{"formula": "Hf0.25Zr0.75O2 in the polar orthorhombic phase (space group Pca2_1, No. 29) with uncompensated V_O on 6.25% of O sites", "case": "mechanically free, single Zr24Hf8O60 SQS, monodomain, long axis as 1, polarization as 3, sign of P taken from the fluorite reference", "xc": "r2SCAN+rVV10", "remark": "not checked against measurements", "second-order elastic constant C44 [GPa]": 86, "second-order elastic constant C55 [GPa]": 91, "second-order elastic constant C66 [GPa]": 127}
{"formula": "gaseous Hf(MeCp)", "case": "name: (methylcyclopentadienyl)hafnium", "xc": "PBE0-D3(BJ)//ωB97X-D3(BJ)", "remark": "not checked against measurements; a ground state's spin is unsure", "IP_ad [eV]": 5.79}
{"formula": "chlorine interstitial defect in a-Ga-Zn-O, Ga/Zn = 5/1", "case": "site where it sits as a chloride ion in charge state -1, Cl bonded to Ga at 2.42 Å and Zn at 2.52 Å, EF at the CBM, relative to ½Cl2", "xc": "DFT-r2SCAN", "remark": "a learned potential made the glass; not checked against measurements; one site in one model", "formation energy of the defect in the -1 charge state [eV]": -1.05}
{"formula": "an O vacancy in amorphous In-Ga-Zn oxide (In:Ga:Zn = 1:1:4)", "case": "mean over samples", "xc": "DD-PBE0 + transition-state theory with r2SCAN prefactors", "remark": "a learned potential made the glass; not checked against measurements", "Ea of defect diffusion in charge state +2, 100–400 °C [eV]": 1.57}
{"formula": "amorphous SiO2 on rutile SnO2(101)", "case": "mean line of the regular Sn atoms inside the rutile SnO2 in a stack", "xc": "r2SCAN ΔSCF on HSE06 geometries", "remark": "one small model of the interface", "core-level Sn 3d5/2 binding energy (from the valence band maximum of rutile SnO2, calibrated to one measured line) [eV]": 484.61}
{"formula": "Sc-substituted rutile TiO2 (8-f.u. supercell, 2 Sc_Ti, 1 oxygen vacancy)", "case": "most stable candidate in the search, (101) layer of P1 symmetry locked in plane to the IrO2 lattice, rutile prototype axes", "xc": "DFT-PBEsol", "remark": "the same calculation in PBEsol on the r2SCAN+rVV10 structure missed its lab check", "clamped-ion permittivity ε∞,a": 5.95, "ε∞ along b": 5.74, "c-axis electronic dielectric constant": 6.47}
{"formula": "adsorbed Si atom on the Si termination of C54 TiSi2(111)", "case": "ideal cut, with a the shortest axis and c the longest", "xc": "RPBE", "remark": "not checked against measurements; another, rearranged cut of this plane is lower", "effective formation energy with chemical potentials set by the stoichiometric bulk crystal at 300 °C [eV]": 0.25}
{"formula": "gaseous MoO2(NEtMe)⁻", "case": "singlet, anion of: (ethylmethylamido)dioxomolybdenum", "xc": "ωB97X-D3(BJ)", "zero point energy (ZPE) [eV]": 3.161}
{"formula": "amorphous Al2SiO5", "case": "one He atom, at one cell's lowest site, centred 2.55 Å from the nearest atom of the undisturbed glass, closest contact He to O 2.58 Å", "xc": "r2SCAN+rVV10", "remark": "not checked against measurements; a learned potential made the glass", "dissolution energy (referenced to the free gas, negative if favorable) [eV]": 0.05, "ZPE term in the dissolution energy [eV]": 0.04}
{"formula": "gas-phase dissociative ionization e⁻ + GeMeI2 → GeI2⁺ + CH3 + 2 e⁻", "xc": "ωB97M-V//ωB97X-D3(BJ)", "remark": "not checked against measurements", "reaction threshold energy from thermochemistry at 0 K [eV]": 10.40}
{"formula": "RuAl(100) slab with one I atom substituted at the Ru site 4.3 Å below its Al-terminated surface", "xc": "BEEF-vdW on rescaled rev-vdW-DF2 geometries", "remark": "the same calculation in rev-vdW-DF2 missed its lab check on pure metals", "E_f(I_Ru) vs. HI(g) − 0.5 H2(g) and solid Ru [eV]": 4.06}
{"formula": "zinc-blende GaP", "sg": "F-43m, cubic", "case": "point defect Au_{Ga}, total spin moment of 3 μB in the +1 charge state and 2 μB in the 0 charge state", "xc": "DFT-HSE06", "remark": "the spin is unsure; such energies were too low in their lab check", "vertical emission energy for radiative electron capture at charge state +1 [eV]": 2.02, "vertical valence-band-to-defect transition energy, initial charge +1 [eV]": 0.23}